Calculated properties

Pt₂NiCuAl₆ intermetallic (space group Cm), point defect Zn_{Pt} (next to 8 Al, 2 Cu and 1 Pt), 1 of 6 replaced / PBEsol (remark: doubtful) / substitution energy: 2.75 eV
hafnium titanium nitride (HfTi₅N₅) (space group C2/m), point defect Nb_{Hf}, 1 of 4 replaced / r2SCAN+SOC (remark: doubtful: it includes the strain energy of another functional's geometry) / substitution energy: 1.30 eV
beta-strontium hafnium sulfide, point defect Pb_{Sr}, 1 of 8 replaced / r2SCAN / substitution energy: 3.87 eV
cotunnite hafnium(IV) oxide (space group Pnma), point defect W_{Hf}, 1 of 8 replaced / r2SCAN+rVV10 / substitution energy: 6.69 eV
Mg₂Sc₃Pd₃ intermetallic (space group P6₃/mcm), point defect Lu_{Sc}, 1 of 12 replaced / rev-vdW-DF2 (remark: doubtful: it includes the strain energy of another functional's geometry) / substitution energy: -0.08 eV
Zn₂Si₃O₈ (space group C2/m), point defect S_{O} (site 1 of 4), 1 of 24 replaced / PBEsol / substitution energy: 3.12 eV
CsB₃H₃ (space group Fm3̄m), point defect Al_{B}, 1 of 24 replaced / r2SCAN / substitution energy: 1.99 eV
copper germanium telluride (space group Cm), point defect Pd_{Cu}, 1 of 10 replaced / PBEsol / substitution energy: -0.07 eV